{"compound": "amorphous InGaZnO₄", "system": "O atom (neighbours Ga at 1.86 Å (which has 5 O), In at 2.02 Å (6 O), In at 2.11 Å (6 O)), defect-free, quenched sample 6, 1 eV broadening, energy scale calibrated to ZnO's measured peak", "method": "r2SCAN with a full core hole", "remark": "such values missed their lab check; a learned potential made the glass", "O K-edge absorption onset at a cross section of 0.25 Mb [eV]": 531.69, "O K-edge XAS intensity-weighted average energy (IWAE, 528–548 eV) [eV]": 538.65, "O K-edge XANES peak energy (peak 1 of 4) [eV]": 532.9, "energy of the 2nd of 4 peaks in the O K-edge XANES [eV]": 537.1, "position of the 3rd of 4 oxygen K-edge X-ray absorption peaks [eV]": 538.7, "photon energy of the 4th of 4 absorption maxima at the oxygen K edge [eV]": 545.9}